Calculated properties

[r²SCAN shifted to the HSE06 gap] Ce2O(PO4)2 (space group Cmce, #64): refractive index in the long-wavelength limit = 1.85, optical permittivity ε_opt = 3.43, n(589 nm) = 1.93, zero-frequency electronic birefringence Δn(0) = 0.187, 589 nm birefringence = 0.213, Abbe's number = 14
[r²SCAN shifted to the HSE06 gap] RbTa(PO4)2 (space group P-3, #147): ordinary refractive index at 589 nm = 1.69, n (E ∥ c, λ = 589 nm) = 1.71
[DFT-r2SCAN] Mg4Zn3 (space group P63/m): closest Mg–Zn contact distance = 2.75 Å
[DFT-r2SCAN] Zr2Pd9Au (space group P4/mmm, #123): elastic constant C11 = 242 GPa, elastic constant C12 = 144 GPa, elastic constant C13 = 145 GPa, elastic constant C33 = 239 GPa, elastic constant C44 = 88.4 GPa, elastic constant C66 = 94.6 GPa
[DFT-r2SCAN] La2Rh5Zn2Sn (space group P4/mbm, #127): occupation n_5d per La atom = 2.3, occupied La 5d band center relative to the Fermi level = -2.80 eV, occupation n_4f per La atom = 0.3, occupied La 4f band center relative to the Fermi level = -1.79 eV, occupation n_4d per Rh atom = 8.5, occupied Rh 4d band center relative to the Fermi level = -2.06 eV
[r²SCAN+U] Ba4CaCu2Cr4F28 (space group C2): occupation n_2p per F atom = 5.7, centroid of the occupied F 2p PDOS (E_VBM = 0) = -3.66 eV
[DFT-r2SCAN] Pt8Te (space group I4/mmm, #139): calculated E_g (with SOC) = 0.00 eV
[DFT-r2SCAN] Ba2PdAu (space group P2_1/m, #11): ρλ along the worst axis = 26.0 ×10⁻¹⁶ Ω m²
[DFT-r2SCAN] KLaSi(CN2)4 (space group P2_12_12, #18): energy separation ΔE to the next valence band = 0.04 eV
[r²SCAN+rVV10] C8H8Br2CoN2S2 (space group C2/c, #15): elastic constant C11 = 58.2 GPa, elastic constant C12 = 11.8 GPa, elastic constant C13 = 30.8 GPa, elastic constant C22 = 24.5 GPa, elastic constant C23 = 12.1 GPa, elastic constant C33 = 32.3 GPa
[DFT-r2SCAN] SrRh2InSn (space group P4/nmm, #129): D(E_F) with spin-orbit interaction = 0.46 per eV per atom
[DFT-r2SCAN] NiPS (space group P2_1/c, #14): avg. Bader charge (Ni) = 0.48 e, avg. Bader charge (P) = 0.19 e, avg. Bader charge (S) = -0.67 e
[r²SCAN+U shifted to the HSE06 gap] Li2FeGaO4 (space group P2/m, #10): absorption threshold for vertical transitions at α = 1 μm⁻¹ = 3.82 eV, calculated blueshift of the absorption onset from the bandgap = 0.72 eV, absorption threshold for vertical transitions at α = 10 μm⁻¹ = 4.61 eV, linear absorption coefficient (direct transitions, 589 nm) = 0.00 per μm, ideal PCE at 0.5 μm absorber thickness (direct transitions only) = 0.7 %
[r²SCAN shifted to the HSE06 gap] BaCaFeN2 (space group C2/m, #12): calculated blueshift of the absorption onset from the bandgap = 0.03 eV, absorption threshold for vertical transitions at α = 10 μm⁻¹ = 1.82 eV, linear absorption coefficient (direct transitions, 589 nm) = 16 per μm, ideal PCE at 0.5 μm absorber thickness (direct transitions only) = 27.8 %
[r²SCAN+rVV10] C12H8Br2N4Ni (space group Fdd2, #43): E above hull = 276 meV/atom, energy of cohesion = 5.12 eV per atom, ρ_calc = 2.16 g cm⁻³
[r²SCAN+rVV10] C30H36S4 (space group P-1, #2): energy separation ΔE to the next valence band = 0.73 eV
[r²SCAN+rVV10] ZrSnSe3 (space group Pnma, #62): closest Zr–Se contact distance = 2.67 Å, closest Sn–Se contact distance = 2.72 Å
[r²SCAN+rVV10] CrMo2Te4Se2 (space group R3m, #160) (remark: metallic, and in good metals electrons carry most of the heat): K/G = 1.59, speed of sound (longitudinal) = 3.35 km/s, shear wave velocity = 1.96 km/s, mean sound speed = 2.17 km/s, Debye temperature θ_D = 225 K, minimum lattice thermal conductivity κ_min = 0.49 W m⁻¹ K⁻¹
[DFT-r2SCAN] AgAu4In (space group C2/m, #12): ρλ along the worst axis = 11.2 ×10⁻¹⁶ Ω m²
[DFT-r2SCAN] Gd3NiAlS7 (space group P6_3, #173): mean atoms-in-molecules (AIM) basin volume for Gd = 16.5 Å^3, mean atoms-in-molecules (AIM) basin volume for Ni = 10.4 Å^3, mean atoms-in-molecules (AIM) basin volume for Al = 4.9 Å^3, mean atoms-in-molecules (AIM) basin volume for S = 26.3 Å^3
[DFT-r2SCAN] Sc2NiPd (space group P4/mmm, #123): interband imaginary permittivity ε″ at 3 eV = 7.9, interband imaginary permittivity ε″ at 5 eV = 12
[DFT-r2SCAN] Mg5Rh6Al (space group Immm, #71): colour parameter L* = 78, a* = 2, b* (CIELAB color) = 4, CIELAB chroma C* = 4
[DFT-r2SCAN] Ba4HfTi3O12 (space group I4mm, #107): occupation n_2p per O atom = 5.1, centroid of the occupied O 2p PDOS (E_VBM = 0) = -2.04 eV
[DFT-r2SCAN] orthorhombic PrFeO3: average iron spin moment with its induced spin polarisation included = 4.71 μB
[r²SCAN+SOC] CsPbYCl6 (space group P312, #149): valence-band spin splitting Δ_v = 20 meV, spin-orbit-induced spin splitting in the conduction band = 240 meV
[r²SCAN+rVV10] CsKSeS (space group P3m1, #156): electron band mass = 0.45 m0
[DFT-r2SCAN] Mg7Zn2Ga2 (space group C2/m, #12): magnitude of C_Q(Ga) = 18.3 MHz, highest NQR transition frequency for Ga = 9.42 MHz
[r²SCAN+rVV10] LaY2Sb3 (space group P-3m1, #164): V_zz(La) = 0.50 ×10²¹ V/m², asymmetry parameter of the electric field gradient at La = 0.00, magnitude of C_Q(La) = 2.49 MHz, highest NQR transition frequency for La = 0.533 MHz, V_zz(Y) = -0.08 ×10²¹ V/m², asymmetry parameter of the electric field gradient at Y = 0.00
[r²SCAN+rVV10] RbCaBr2F (space group P4/mmm, #123): electron band mass = 0.38 m0
[DFT-r2SCAN] Y2PdPt9 (space group P4/mmm, #123): calculated E_g = 0.00 eV
[r²SCAN+U+rVV10] RbK2MnCl6 (space group P2_1/c, #14): occupation n_4p per Rb atom = 6.0, centroid of the occupied Rb 4p PDOS (E_VBM = 0) = -9.25 eV, occupation n_3p per K atom = 6.0, centroid of the occupied K 3p PDOS (E_VBM = 0) = -11.81 eV, occupation n_3d per Mn atom = 5.0, centroid of the occupied Mn 3d PDOS (E_VBM = 0) = -3.77 eV
[DFT-r2SCAN] ordered LiBr0.2Cl0.8 (space group C2/m, #12): E above hull = 8 meV/atom, energy of cohesion = 3.44 eV per atom, ρ_calc = 2.43 g cm⁻³